First-principles data

[DFT-HSE06] aluminium nitride, Li_Al–Y_Al, charge -1, spin 1/2, about Cs symmetry, nucleus: N with 2 Al at 1.84 Å, 1 Y at 2.16 Å and 1 Li at 2.18 Å, with the most spin: ¹⁴N A-tensor eigenvalue of smallest magnitude = -6.87 MHz, intermediate-magnitude principal value of the ¹⁴N hyperfine tensor = -7.43 MHz, largest-magnitude principal value of the ¹⁴N hyperfine tensor = 91.9 MHz, core-polarization contribution to the ¹⁴N isotropic hyperfine coupling constant = -32.5 MHz
[DFT-HSE06] zinc blende SiGe, Re_Si center, an ordered alloy, charge 0, spin 1/2, about D2d symmetry, nucleus: Ge with 4 Si at 2.40 Å, 6.05 Å from the atom with the most spin, mean of 4 alike (remark: the isotropic part lacks core polarization): isotropic ⁷³Ge hyperfine constant = 0.74 MHz, anisotropic ⁷³Ge hyperfine coupling constant b (A∥ = a + 2b) = 0.17 MHz
[HSE06 on r²SCAN geometries] In-Ga-Zn oxide (amorphous, 5:1:6 metal atomic ratio), Zn atom (bonded to 4 O; 2.88 Å from the defect) at interstitial H (charge +1; as a hydroxyl; nearest metals Ga at 2.4 Å, In at 2.6 Å, Zn at 2.9 Å, In at 3.1 Å and In at 3.2 Å) (remark: such values missed their lab check; a learned potential made the glass): ⁶⁷Zn quadrupolar coupling constant C_Q = -14.2 MHz
[DFT-HSE06] zinc-blende GaAs in F-43m, Hf on Ga's site, charge 0, spin 1/2, about D2 symmetry, nucleus: Ga with 4 As at 2.44 to 2.46 Å, 4.07 Å from the atom with the most spin, mean of 4 alike (remark: the isotropic part lacks core polarization): ⁶⁹Ga isotropic hyperfine coupling = 203 MHz, ⁶⁹Ga anisotropic hyperfine parameter b (A∥ = a + 2b) = 3.89 MHz
[PBEsol on r²SCAN geometries] initially bare wurtzite ZnO(10-10), then modified (O replaced by 2 Cl: 0.7 per nm²), recoil ejection of ZnCl from the surface, kick along the outward normal to the group ZnCl as a whole with ligands that it shared with its neighbours, which has 2 Zn-O, 1 Zn-Cl and 1 Cl-Zn bonds to the surface and whose Zn lies 1.71 Å below the highest atom, 1.34 nm² cell at 0 K (remark: not checked against measurements): neutral ZnCl removal energy at frozen geometry = 5.72 eV
[RPBE//rev-vdW-DF2] reaction SiH2I2* → SiH2I* + I* on Si-terminated PtSi(011) (axes b < a < c) precovered with 6.3 I per nm², slab area 1.58 × 10⁻¹⁴ cm² per cell (remark: the barrier may be too high, as the path starts above the reactants' lowest state; the layer rearranges into a higher form than its reference, and a lower one may exist): transition-state energy relative to the gas-phase reactant = 3.10 eV
[RPBE on r²SCAN geometries] molybdenum mononitride in Pnma, orthorhombic, Re diffusing by the vacancy mechanism, on the Mo site, paired with a V_Mo, axes b < c < a (remark: the same calculation in r2SCAN missed its lab check; the perfect host can distort, which makes this less sure): activation energy of diffusion at a fixed vacancy concentration = 2.50 eV
[ωB97M-V/SMD//B3LYP-D4] Si–F hydrolysis of Si(OH)F2-F (aqueous, HF-assisted), 3 additional explicit H₂O, etchant at 1 mol L⁻¹, associative reaction path (remark: this method missed its lab check): electronic energy of the entrance-channel complex relative to the separated-reactant asymptote = -30.8 kJ mol⁻¹